With r2SCAN+rVV10, we obtain for the reaction O-H* + SiMe3(NMe2) → O-SiMe3* + HNMe2 (first ligand exchange) on AlN(10-10) surface terminated by one OH per top-layer Al and one H per top-layer N (0.93 nm² cell) (remark: this method missed its lab check on barriers) an activation energy with respect to the adsorbed reactant of 0.97 eV, an E$_{TS}$ relative to separated reactants of 0.22 eV, a reverse activation energy from the adsorbed products of 1.47 eV and an energetic span of the reaction path, desorption included (largest rise from any state to a later one) of 0.97 eV.
With r2SCAN+rVV10, we obtain for the reaction O-H* + RuCpEt(CO)2 → O-RuEt(CO)2* + CpH (RuCpEt(CO)2 = dicarbonyl(cyclopentadienyl)(ethyl)ruthenium) on TiN(111) capped by 1 ML O in the next-layer N positions, with one in three O bearing H (0.93 nm² cell) (remark: this method missed its lab check on barriers; from a constrained structure, not a true saddle) an energy barrier with respect to the adsorbed state of 1.58 eV and an E$_{TS}$ relative to the separated reactants of 0.61 eV.